Simulation summary

1. (100)-oriented Hg1 Mg2 Se5 Zn2 surface (I4̄m2), 8.3 Å film: SOGGA ionization potential 5.48 eV
2. Ga2 La1 Ni4 Y1 (P6̄m2), Zn atom occupying a Ni lattice site (next to 3 Ga, 1 La, 3 Ni and 3 Y), 1 in 16: r²SCAN+rVV10 substitution energy E_sub 0.15 eV
3. Bi2 Nb4 Si1, (100) film, about 10 Å thick (on the ordered crystal's own axes), with Ta for the outermost Nb: hybrid DFT (HSE06) electronic density of states near the Fermi level (within about 0.2 eV) 0.395 states/eV per atom
4. Nb₂CP MAX phase, As atom occupying a P lattice site, 12.5% As: LAK electronic density of states near the Fermi level (within about 0.4 eV) 0.322 states/eV per atom
5. Cu1 O3 Sr2 (Immm), P atom occupying a Cu lattice site, 1 in 5: BEEF-vdW (remark: doubtful: it includes the strain energy of another functional's geometry) substitution energy E_sub -1.54 eV
6. Zr4Co7Ge6 (Im-3m), neutral Co-on-Zr antisite, 34-atom cell: GAM (remark: doubtful) electronic density of states near the Fermi level (within about 0.4 eV) 0.675 states/eV per atom, DOS spin polarization near EF -21.41 %, total spin moment ms of the cell 3.069 Bohr magnetons, maximum site-projected spin moment 1.837 Bohr magnetons
7. (001)-oriented Ge4 Ni3 surface (C2/m), 4.7 Å film: HISS (remark: doubtful: it includes the strain energy of another functional's geometry) E_surf 1.24 J m⁻²
8. Ga4BAs3Sb2 (R3m), neutral As vacancy (site 1 of 3), 40-atom cell: DFT (r2SCAN) (remark: doubtful: the moment doesn't fit the electron count, so bands are partly filled on this k-mesh) total spin moment ms of the cell 0.556 Bohr magnetons, maximum site-projected spin moment 0.089 Bohr magnetons
9. In4NP2As (P1), Ru substituting for In (site 3 of 4), 1 in 16: PBEsol+DMFT largest lasting magnetic moment of any d shell in the paramagnetic regime 0.096 Bohr magnetons, largest instantaneous d-shell magnetic moment 1.459 Bohr magnetons
10. (110)-oriented Al1 La1 Lu2 O6 surface (Pmn2₁), 9.3 Å film: r²SCAN+D3(BJ) E_surf 0.97 J m⁻²
11. (001)-oriented Na1 O6 Pb2 Ru1 surface (P2₁/c), 4.0 Å film: hybrid DFT (HSE06) net magnetic moment μ 0.10 μB/atom
12. Ba3 O9 W2 (R3̄m), Rb atom occupying a Ba lattice site (site 2 of 2), 1 in 6: DFT (r2SCAN) a 5.746 angstrom, lattice parameter c 21.23 angstrom, mean dopant–neighbour distance over the 12 closest atoms 2.979 angstrom, change in cell volume per atom 1.740 %
13. (100)-oriented Al4 Ni3 Ti1 surface (I4/mmm), 5.8 Å film: hybrid DFT (HSE06) vacuum work function 4.53 eV
14. Al1 La3 Mg1 S7 (P6₃), P atom occupying a S lattice site (site 3 of 3), 1 in 14: DFT (r2SCAN) a 10.30 angstrom, lattice parameter c 6.076 angstrom, mean dopant–nearest-neighbour distance 2.370 angstrom, change in cell volume per atom -0.140 %
15. Al2 Co2 Ir1 Rh1 Ti2 (P4̄m2), Fe atom occupying a Co lattice site (site 1 of 2), 1 in 8: DFT (r2SCAN) electronic density of states near the Fermi level (within about 0.4 eV) 0.303 states/eV per atom, DOS spin polarization near EF 91.28 %, total spin moment ms of the cell 7 Bohr magnetons, maximum site-projected spin moment 1.264 Bohr magnetons
16. (100)-oriented Ag2 Ba1 S2 Si1 Te2 surface (C2), 10.7 Å film: r²SCAN+SOC (remark: doubtful: it includes the strain energy of another functional's geometry) E_surf 0.23 J m⁻²
17. A15 Cr₃Ge: DFT (r2SCAN) cell volume per atom 11.7 Å³ per atom
18. Mg1 Pb2 S2 Se1 (P3̄m1): DFT (PBEsol) (remark: doubtful: the gap is so narrow that the bands may be inverted) directional harmonic mean hole mass ⟨1/mh*⟩⁻¹ 0.233 m_e
19. O8 Re2 Zn1 (P3̄m1), sheet, 2 layers: r²SCAN+D3(BJ) (remark: doubtful: the cell may not be fully relaxed) z_max − z_min of the atomic positions 13.19 angstrom, average spacing between neighboring layers 6.238 angstrom
20. (100)-oriented Co2 Ni1 surface (I4/mmm), 3.7 Å film: DFT (r2SCAN) vacuum work function 4.27 eV
21. NiAs-type NbS (P63/mmc): SCAN+rVV10 electronic density of states near the Fermi level (within about 0.4 eV) 0.604 states/eV per atom
22. Al6 Co1 Rh2 Ru3 (Immm): HSE03 electronic density of states near the Fermi level (within about 0.4 eV) 0.242 states/eV per atom
23. Ga3 In1 P2 Sb2 (P4̄m2), neutral P on the In site, 32-atom cell, from the pure elements: DFT (r2SCAN) formation energy 2.80 eV
24. La1 O4 Ta1 (Cmc2₁), Ba atom occupying a La lattice site, 1 in 4: PBEsol+SOC total spin moment ms of the cell 0.988 Bohr magnetons, maximum site-projected spin moment 0.348 Bohr magnetons, maximum magnitude of the site-projected orbital moment 0.006 Bohr magnetons
25. Cd1 Cu2 S4 Si1 (Pmn2₁), Zr atom occupying a Cu lattice site, 25% Zr: hybrid DFT (HSE06) (remark: doubtful: a hybrid seldom loses a moment, so this one has probably kept a false state from its start) calculated largest energy gap near the Fermi level 0.240 eV, calculated HOMO-LUMO gap 0.000 eV, total spin moment ms of the cell 0.000 Bohr magnetons, maximum site-projected spin moment 0.000 Bohr magnetons; vs experiment: undoped Cd1 Cu2 S4 Si1 (orthorhombic, Pmn21): band gap = 2.45 eV
26. C1 Fe2 La1 Si2 Y1 (Cm): DFT (r2SCAN) cell volume per atom 16.5 Å³ per atom
27. Ni3 Rh1 (I4/mmm): HSEsol (remark: doubtful: the cells may be in different spin or electronic states, so their differences needn't come from the stated change) net magnetic moment μ 0.96 μB/atom
28. Cu6 Pd1 (R3̄m), Pt atom occupying a Cu lattice site (site 3 of 3), 1 in 24: DFT (r2SCAN) electronic density of states near the Fermi level (within about 0.4 eV) 0.305 states/eV per atom
29. (110)-oriented Mg1 Ru2 Ta1 surface (Fm3̄m), 6.6 Å film: DFT (PBEsol) E_surf 2.46 J m⁻²
30. (001)-oriented O5 Si2 Zn1 surface (Cmcm), 14.6 Å film: DFT (LDA) ionization potential 7.61 eV
31. Bi2 O2 Te1 (I4/mmm), Sn atom occupying a Bi lattice site, 1 in 10: hybrid DFT (HSE06) calculated largest energy gap near the Fermi level 0.368 eV, calculated HOMO-LUMO gap 0.000 eV
32. (010)-oriented In3 S6 Sb1 surface (P2₁/m), 3.8 Å film: hybrid DFT (HSE06) E_vac − E_CBM 3.91 eV